Task: estimate the DFT-PBE result for In₃NaP₄Sr [P4̄3m].
Answer: E_form -0.3 eV atom⁻¹

Task: estimate the DFT-PBE result for Sr2RuSnO6 [P4/mmm].
Answer: density of states N(E) averaged over approximately EF ± 0.2 eV 0.481 states/eV per atom